## amorphous ternary oxide containing gallium and zinc in a mole ratio of 2 to 1, O atom (bonded to 2 Ga and 1 Zn; 2.78 Å from the defect) at an O vacancy holding two H (charge +2; as one H on metal and a hydroxyl; the missing O was bonded to 2 Ga and 2 Zn; nearest metals Ga at 1.7 Å, Ga at 2.3 Å, Zn at 2.4 Å, Zn at 2.5 Å and Ga at 3.5 Å)
r²SCAN results
remark: not checked against measurements; a learned potential made the glass; without the cell's charged background, about 0.2 eV higher per unit of positive charge; with the core hole its sign may differ
initial-state O 1s binding-energy shift (relative to its element's mean in the defect-free film): 0.17 eV
initial-state O 1s binding-energy shift (relative to the same atom without the defect): 0.20 eV

## a-Ga2O3, O atom (bonded to 3 Ga; 2.60 Å from the defect) at interstitial H (charge -1; as H on metal; nearest metals Ga at 1.6 Å, Ga at 2.8 Å, Ga at 2.9 Å, Ga at 3.0 Å and Ga at 3.2 Å)
r²SCAN results
remark: not checked against measurements; a learned potential made the glass; usually not the lowest form at this charge; without the cell's charged background, about 0.2 eV higher per unit of positive charge; with the core hole its sign may differ
initial-state O 1s binding-energy shift (relative to its element's mean in the defect-free film): -0.02 eV
initial-state O 1s binding-energy shift (relative to the same atom without the defect): -0.56 eV